Calculated properties

| Formula | Symmetry | Method | Remark | Result |
|---|---|---|---|---|
| Al3GaAs4 | P-43m | PBEsol | - | shear modulus (VRH average) 40.17 GPa; VRH Young's modulus 101.5 GPa; mixing energy relative to GaAs and AlAs in the F-43m structure 3.185 meV atom⁻¹; Hill-averaged Poisson ratio 0.264; empirically estimated Vickers hardness 6.066 GPa; longitudinal wave speed c_L in a polycrystal 5.534 km s⁻¹ |
| monoclinic titanium niobium carbide TiNbC2 | #10 | PET-OMAD-S (machine-learned potential) | - | shear modulus (VRH average) 153.8 GPa; VRH Young's modulus 383.6 GPa; highest Γ-point phonon frequency of the simulation cell 668.7 cm-1; Hill-averaged Poisson ratio 0.247; longitudinal wave speed c_L in a polycrystal 8.364 km s⁻¹; polycrystalline shear wave velocity 4.851 km s⁻¹ |
| Pb2AlTaO6 | Fm-3m | MACE-MPA-0 (machine-learned potential) | - | shear modulus (VRH average) 80.39 GPa; VRH Young's modulus 207.7 GPa; C11 243.4 GPa; C12 127.7 GPa; C44 100.2 GPa; highest Γ-point phonon frequency of the simulation cell 765.5 cm-1 |
| AlGa3N2P2 | Pm | PBEsol | doubtful | shear modulus (VRH average) 65.44 GPa; VRH Young's modulus 166.0 GPa; Hill-averaged Poisson ratio 0.268; empirically estimated Vickers hardness 9.882 GPa; longitudinal wave speed c_L in a polycrystal 6.771 km s⁻¹; polycrystalline shear wave velocity 3.811 km s⁻¹ |
| hexagonal Pd6Si2Ge | #174 | MACE-MPA-0 (machine-learned potential) | - | shear modulus (VRH average) 49.00 GPa; VRH Young's modulus 133.4 GPa; highest Γ-point phonon frequency of the simulation cell 347.2 cm-1; mixing energy relative to Pd2Si and Pd2Ge in the P-62m structure -14.12 meV atom⁻¹ |
| Co4SbAs3S4 | R3 | PET-OMat-S+D3(BJ) (machine-learned potential) | - | shear modulus (VRH average) 99.23 GPa; VRH Young's modulus 242.0 GPa; highest Γ-point phonon frequency of the simulation cell 395.1 cm-1; mixing energy relative to CoSbS and CoAsS in the P213 structure 20.62 meV atom⁻¹; Hill-averaged Poisson ratio 0.219; longitudinal wave speed c_L in a polycrystal 6.382 km s⁻¹ |
| tetragonal MgGeP2 | #122 | PBEsol | - | shear modulus (VRH average) 30.29 GPa; VRH Young's modulus 79.23 GPa; C11 106.0 GPa; C12 51.08 GPa; C13 57.70 GPa; C33 78.64 GPa |
| trigonal Hf4Al2CN | #164 | PET-OMat-S (machine-learned potential) | - | shear modulus (VRH average) 94.36 GPa; VRH Young's modulus 231.6 GPa; C11 264.0 GPa; C12 66.55 GPa; C13 90.97 GPa; C33 249.0 GPa |
| monoclinic MoReNi4 intermetallic | #12 | PET-OMat-S (machine-learned potential) | - | shear modulus (VRH average) 108.2 GPa; VRH Young's modulus 282.5 GPa |
| monoclinic ordered Mg0.5Cd0.5Cl2 | #12 | LDA | - | shear modulus (VRH average) 14.03 GPa; VRH Young's modulus 35.98 GPa |
| orthorhombic ordered Zr0.5Ti0.5GeO4 | #71 | r2SCAN | - | shear modulus (VRH average) 121.3 GPa; VRH Young's modulus 309.9 GPa |
| orthorhombic AlGaNP | #31 | PBEsol | doubtful | shear modulus (VRH average) 56.61 GPa; VRH Young's modulus 145.7 GPa; Hill-averaged Poisson ratio 0.287; empirically estimated Vickers hardness 8.548 GPa; longitudinal wave speed c_L in a polycrystal 6.988 km s⁻¹; polycrystalline shear wave velocity 3.818 km s⁻¹ |
| orthorhombic iron cobalt boride FeCoB | #46 | PET-OMat-S (machine-learned potential) | - | shear modulus (VRH average) 122.2 GPa; VRH Young's modulus 313.8 GPa; Hill-averaged Poisson ratio 0.284; longitudinal wave speed c_L in a polycrystal 7.195 km s⁻¹; polycrystalline shear wave velocity 3.949 km s⁻¹; Debye temperature derived from elastic moduli 633.1 K |
| tetragonal ordered Sn0.25Si0.25Ge0.5 | #115 | PET-OMat-S (machine-learned potential) | - | shear modulus (VRH average) 34.99 GPa; VRH Young's modulus 86.54 GPa; mixing energy relative to SiGe and SnGe in the F-43m structure 47.76 meV atom⁻¹ |
| Pd2HgCoO4 | C2/m | PET-OMAD-S (machine-learned potential) | - | shear modulus (VRH average) 43.49 GPa; VRH Young's modulus 117.7 GPa |
| AgAl6 | R-3 | PET-MAD-S 1.6 (machine-learned potential) | - | shear modulus (VRH average) 40.27 GPa; VRH Young's modulus 105.4 GPa; C11 146.4 GPa; C12 67.93 GPa; C13 61.35 GPa; C33 151.7 GPa |